Computed values

Compound & Symmetry & Case & Method & Remark & Result \\
\hline
MoVB & No. 63 & - & r²SCAN & - & density of states within about 0.2 eV of the Fermi level 0.421 states/eV per atom \\
Sn$_2$NbSe$_2$S$_4$ & No. 12 & biaxially strained by +1.5% in the (001) plane, cell otherwise fixed & HSEsol & - & density of states within about 0.2 eV of the Fermi level 0.177 states/eV per atom \\
Al$_2$Ti$_5$C$_3$ MAX phase & - & - & LAK & doubtful & density of states within about 0.2 eV of the Fermi level 0.283 states/eV per atom \\
Al$_3$RuCo$_4$ & No. 99 & - & MS1 & - & density of states within about 0.2 eV of the Fermi level 0.559 states/eV per atom; spin polarisation near the Fermi level -22.92 %; largest spin moment on one atom 1.977 μB \\